At the RPA@r²SCAN level, MgPd2Ag intermetallic (Fm-3m, #225) shows an enthalpy of formation of -0.46 eV/atom. According to vdW-DF2, MoCu3 intermetallic (Fm-3m, #225) (remark: doubtful: it includes the strain energy of another functional's geometry) has an enthalpy of formation of 0.43 eV/atom. According to HSE06 hybrid DFT, Ca2Mo2NO5 (P4/mmm, #123) has an enthalpy of formation of -2.07 eV/atom. According to DFT (PBEsol), the rubidium cadmium lead telluride Rb2CdPbTe4 (P42/mcm, #132) has an enthalpy of formation of -0.51 eV/atom.